{"formula": "gas-phase reaction Al(C2H5)Br2 → Al(CH2)Br2 + CH3", "xc": "ωB97M(2)//PBE0-D3(BJ)", "remark": "not checked against measurements", "molar enthalpy of reaction at 298 K [kJ/mol]": 355.2}
{"formula": "gas-phase reaction Pt(MeCp)Me3 + HF → Pt(MeCp)Me2F + CH4", "xc": "CCSD(T)//PBE0-D3(BJ)", "remark": "not checked against measurements", "reaction enthalpy change, ΔH_rxn (298 K) [kJ/mol]": 16.9}
{"formula": "exchange reaction MoCl4(g) + SiH2I2(g) → MoCl3I(g) + SiH2ClI(g)", "xc": "CCSD(T)//ωB97X-D3(BJ)", "remark": "not checked against measurements", "enthalpy change from reactants to products at 298 K [kJ/mol]": -26.8}
{"formula": "gas-phase reaction SiCl3I → SiCl3 + I", "xc": "optB88-vdW//PBE0-D3(BJ)", "molar enthalpy of reaction at 298 K [kJ/mol]": 278.1}
{"formula": "gas-phase reaction AlFI2 → AlF + I2", "xc": "ωB97M-V//PBE0-D3(BJ)", "remark": "not checked against measurements", "molar enthalpy of reaction at 298 K [kJ/mol]": 314.5}
{"formula": "gas-phase reaction Sn(tBu)(NMe2)3 → SnH(NMe2)3 + Me2C=CH2", "xc": "PBE0-D3(BJ)", "remark": "not checked against measurements", "reaction enthalpy change, ΔH_rxn (298 K) [kJ/mol]": 95.9, "reaction entropy at 298 K and 1 bar [J/(mol K)]": 182}
{"formula": "gas-phase reaction W(OiPr)6 → W(OH)(OiPr)5 + propene", "xc": "PBE0-D3(BJ)", "remark": "not checked against measurements", "reaction enthalpy change, ΔH_rxn (298 K) [kJ/mol]": 84.8, "reaction entropy at 298 K and 1 bar [J/(mol K)]": 211}
{"formula": "homogeneous gas-phase reaction in which Si(CH3)3(N(CH3)2) exchanges a ligand with Zn(C2H5)2 to yield Si(CH2CH3)(CH3)2(N(CH3)2) and Zn(C2H5)(CH3)", "xc": "CCSD(T)//ωB97X-D3(BJ)", "remark": "not checked against measurements", "enthalpy change from reactants to products at 298 K [kJ/mol]": -9.3}
{"formula": "gas-phase reaction Sc(OEt)3 → ScH(OEt)2 + MeCHO", "xc": "CCSD(T)//PBE0-D3(BJ)", "remark": "not checked against measurements", "reaction enthalpy change, ΔH_rxn (298 K) [kJ/mol]": 247.7}
{"formula": "gas-phase reaction MoH2Cp2 + Si(OH)(OSiH3)3 → MoHCp2(OH) + SiH(OSiH3)3", "case": "second reactant: a molecular model of a lone silanol; surface modeled: silica", "xc": "PW6B95-D3(BJ)//ωB97X-D3(BJ)", "remark": "not checked against measurements", "enthalpy change from reactants to products at 298 K [kJ/mol]": 140.3}
{"formula": "gas-phase reaction RhCl(CO)2 + SiH4 → RhH(CO)2 + SiH3Cl", "xc": "ωB97M-V//PBE0-D3(BJ)", "remark": "not checked against measurements", "reaction enthalpy change, ΔH_rxn (298 K) [kJ/mol]": -2.4, "ΔG_r at 298 K and 1 bar [kJ/mol]": -8, "ΔG_r at 500 K and 1 bar [kJ/mol]": -13, "ΔG_r at 700 K and 1 bar [kJ/mol]": -19}
{"formula": "gas-phase reaction WOCl2 → WOCl + Cl", "xc": "r²SCAN+rVV10//PBE0-D3(BJ)", "remark": "a ground state's spin is unsure", "molar enthalpy of reaction at 298 K [kJ/mol]": 457.9}
{"formula": "the gas-phase ligand exchange Al(CH3)2Cl + Zn(C2H5)2 → Al(C2H5)(CH3)2 + Zn(C2H5)Cl", "xc": "CCSD(T)//ωB97X-D3(BJ)", "remark": "not checked against measurements", "enthalpy change from reactants to products at 298 K [kJ/mol]": 16.6}
{"formula": "gas-phase reaction Ir(acac)(CO)2 → Ir(acac)(CO) + CO", "case": "acac: acetylacetonate", "xc": "CCSD(T)//PBE0-D3(BJ)", "remark": "not checked against measurements", "molar enthalpy of reaction at 298 K [kJ/mol]": 284.5}
{"formula": "gas-phase reaction Si2H6 + HF → SiH2(SiH3)F + H2", "xc": "r²SCAN-D4//PBE0-D3(BJ)", "reaction enthalpy change, ΔH_rxn (298 K) [kJ/mol]": -107.5}
{"formula": "Nb(CH3)3Cl + SiH3Cl abstraction channel of the gas-phase Nb(CH3)3Cl2 + SiH3 reaction", "xc": "ωB97M-V//ωB97X-D3(BJ)", "remark": "this method missed its lab check on transition metals' reaction enthalpies", "enthalpy change from reactants to products at 298 K [kJ/mol]": -97.3, "free enthalpy of reaction Δ_rG at 100 °C and 1 bar [kJ/mol]": -109.7, "free enthalpy of reaction Δ_rG at 200 °C and 1 bar [kJ/mol]": -113.6, "free enthalpy of reaction Δ_rG at 300 °C and 1 bar [kJ/mol]": -117.5, "free enthalpy of reaction Δ_rG at 400 °C and 1 bar [kJ/mol]": -121.5}
{"formula": "gas-phase reaction CoCp(CO)2 + NH3 → Co(NH2)(CO)2 + CpH", "xc": "PBE0-D3(BJ)", "remark": "not checked against measurements; a ground state's spin is unsure", "reaction enthalpy change, ΔH_rxn (298 K) [kJ/mol]": 176.1, "reaction entropy at 298 K and 1 bar [J/(mol K)]": 66}
{"formula": "gas-phase reaction W((CH3)3CN)2(N(CH3)2)2 → W((CH3)3CN)(N(CH3)2)2 + (CH3)3CN", "xc": "ωB97M-V//PBE0-D3(BJ)", "remark": "not checked against measurements; a species has a lower, rearranged form", "molar enthalpy of reaction at 298 K [kJ/mol]": 503.7}
{"formula": "gas-phase reaction Ga(OiPr) → Ga(OH) + propene", "xc": "r²SCAN-D4//PBE0-D3(BJ)", "remark": "not checked against measurements", "reaction enthalpy change, ΔH_rxn (298 K) [kJ/mol]": 63.6}
{"formula": "the gas-phase addition WO2Cl2 + SiH4 → WH(O)(SiH3O)Cl2", "xc": "PBE0-D3(BJ)//ωB97X-D3(BJ)", "remark": "not checked against measurements", "enthalpy change from reactants to products at 298 K [kJ/mol]": -53.6}
{"formula": "gas-phase reaction Ru(dmpd)2 → Ru(dmpd) + dmpd", "case": "dmpd: 2,4-dimethylpentadienyl", "xc": "r²SCAN-D4//PBE0-D3(BJ)", "remark": "not checked against measurements", "molar enthalpy of reaction at 298 K [kJ/mol]": 431.4}
{"formula": "gas-phase reaction MoHCp(CO)3 → MoHCp(CO)2 + CO", "xc": "r²SCAN+rVV10//PBE0-D3(BJ)", "remark": "the same calculation in ωB97M-V missed its lab check; a ground state's spin is unsure", "molar enthalpy of reaction at 298 K [kJ/mol]": 237.5}
{"formula": "gas-phase reaction OCHCHCO → OCCHCO + H", "xc": "ωB97M-V//PBE0-D3(BJ)", "remark": "not checked against measurements", "molar enthalpy of reaction at 298 K [kJ/mol]": 373.8}
{"formula": "exchange reaction MoO2Br2(g) + Zn(C2H5)2(g) → MoO2(C2H5)Br(g) + Zn(C2H5)Br(g)", "xc": "ωB97M-V//ωB97X-D3(BJ)", "remark": "not checked against measurements", "enthalpy change from reactants to products at 298 K [kJ/mol]": -66.3, "free enthalpy of reaction Δ_rG at 100 °C and 1 bar [kJ/mol]": -68.5, "free enthalpy of reaction Δ_rG at 200 °C and 1 bar [kJ/mol]": -69.2, "free enthalpy of reaction Δ_rG at 300 °C and 1 bar [kJ/mol]": -69.9, "free enthalpy of reaction Δ_rG at 400 °C and 1 bar [kJ/mol]": -70.7}
{"formula": "gas-phase reaction CH2CHCCH → CH2CCCH + H", "xc": "optB88-vdW//PBE0-D3(BJ)", "molar enthalpy of reaction at 298 K [kJ/mol]": 390.5}
{"formula": "formation of Mo(CH3O)(OH)F4 from MoOF4 and CH3OH via gas-phase addition", "xc": "PBE0-D3(BJ)//ωB97X-D3(BJ)", "remark": "not checked against measurements", "enthalpy change from reactants to products at 298 K [kJ/mol]": -3.1}
{"formula": "formation of W(OH)2Cl4 from WOCl4 and H2O via gas-phase addition", "xc": "PW6B95-D3(BJ)//ωB97X-D3(BJ)", "remark": "not checked against measurements", "enthalpy change from reactants to products at 298 K [kJ/mol]": 6.7}
{"formula": "gas-phase reaction Si(nPr)(NMe2)3 → SiH(NMe2)3 + propene", "xc": "PBE0-D3(BJ)", "remark": "not checked against measurements", "reaction enthalpy change, ΔH_rxn (298 K) [kJ/mol]": 127.4, "reaction entropy at 298 K and 1 bar [J/(mol K)]": 177}
{"formula": "gas-phase reaction SeH(NHMe) → SeH2 + HN=CH2", "xc": "r²SCAN-D4//PBE0-D3(BJ)", "remark": "not checked against measurements", "reaction enthalpy change, ΔH_rxn (298 K) [kJ/mol]": 31.6}
{"formula": "gas-phase reaction MoHBr4 → MoBr3 + HBr", "xc": "CCSD(T)//PBE0-D3(BJ)", "remark": "not checked against measurements", "reaction enthalpy change, ΔH_rxn (298 K) [kJ/mol]": 56.1}
{"formula": "the gas-phase reaction GaCl2(NiPr2) → GaHCl2 + iPrN=CMe2", "xc": "CCSD(T)//PBE0-D3(BJ)", "remark": "not checked against measurements", "reaction enthalpy change, ΔH_rxn (298 K) [kJ/mol]": 112.5}
{"formula": "silyl-transfer reaction ScCl3 + SiH2Cl2 → Sc(SiHCl2)Cl2 + HCl in the gas phase", "xc": "PBE0-D3(BJ)//ωB97X-D3(BJ)", "remark": "not checked against measurements", "enthalpy change from reactants to products at 298 K [kJ/mol]": 144.8}